First-principles data

We ran r2SCAN+rVV10 on Cd2GeMgSe2Te2 [R3m] and found that its net spin moment is 0.00 μ_B/atom.